DFT results

## CsKO (C2/m, No. 12)
LDA results
mean electron mass: 0.40 m_e

## MoW3O12 (Cm, No. 8)
vdW-DF-C09 results
remark: doubtful
mean electron mass: 0.54 m_e

## LaCrCl2F4 (I4/mmm, No. 139)
HSE06 results
remark: doubtful
mean electron mass: 0.82 m_e

## BaSbSe2F (P2_1/c, No. 14)
rev-vdW-DF2 results
remark: doubtful: differences from other cells or methods may come from unequal k-meshes, smearings or other settings
mean electron mass: 0.41 m_e